First-principles data

compound & symmetry & functional & mean ε2 over 800–2500 nm (interband only, no Drude term) \\
\hline
Pd8PtZn2 & C2/m & DFT-r2SCAN & 61 \\
Sr$_{12}$Ag$_{6}$In & Im$\bar{3}$ & DFT-r2SCAN & 35 \\
Sr$_{2}$GaSn$_{3}$ & Cm & DFT-r2SCAN & 24 \\
Ta$_{3}$CSe$_{3}$ & R$\bar{3}$ & r2SCAN+rVV10 & 18 \\
TiCuAu$_{2}$ & Pmmn & DFT-r2SCAN & 33 \\
Pt9Zn2Sb & P4/mmm & DFT-r2SCAN & 34 \\
Sr$_{2}$MgIn$_{3}$Sn$_{4}$ & P$\bar{4}$m2 & DFT-r2SCAN & 19 \\
YRuRh$_{2}$C & P4/mmm & DFT-r2SCAN & 18 \\